Simulation summary

At the DFT (r2SCAN) level, an In atom (bonded to 5 O; 3.44 Å from the defect) at interstitial H (charge -1; as H on metal; nearest metals Ga at 1.6 Å, Zn at 1.8 Å, Ga at 3.0 Å, Zn at 3.2 Å and Ga at 3.3 Å) in amorphous InGaZnO4 with a low mass density of 5.24 g cm⁻³ (remark: not checked against measurements; a learned potential made the glass; usually not the lowest form at this charge; without the cell's charged background, about 0.2 eV higher per unit of positive charge; with the core hole its sign may differ) shows an In 1s BE shift (initial state only) vs. mean In BE of the defect-free film of -0.32 eV and an initial-state ΔBE(In 1s) vs. the same atom without the defect of 0.04 eV.